Simulation summary

formula; space group; system; method; valence band maximum below the vacuum level [eV]
Cu2In2S5Zn(011); No. 20; -; r²SCAN; 5.26
GaInTe3(010); No. 9; -; r²SCAN; 5.21
ordered Ga1.5Al0.5O3(0001); No. 148; -; r²SCAN; 6.90
tin(II) bromide(101); No. 62; -; r2SCAN+rVV10; 6.39
CuLaS2(11-1); No. 14; -; r²SCAN; 4.89
Na2ZnSiO4; Pc; (010) surface; r2SCAN+rVV10; 5.43
Ag2GeS4Zn(102); No. 121; -; r2SCAN+rVV10; 5.93
MgZnSnO4; Imma; (110) surface; r²SCAN; 6.33
antimony oxysulfide(001); No. 129; -; r2SCAN+rVV10; 4.60
BiFSe2Sr(001); No. 11; -; r2SCAN+rVV10; 5.45
K6PbSe4(10-10); No. 186; -; r²SCAN; 2.97
As4CdGa4S(11-20); No. 160; -; r²SCAN; 5.34
BeTe4Zn3(102); No. 121; -; r²SCAN; 5.46
La4O12Ti3(0001); No. 148; -; r²SCAN; 5.50
CdGeN2; Pna21; (100) surface; r²SCAN; 5.35
Ba5Ta4O15; P-3m1; (0001) surface; r²SCAN; 4.99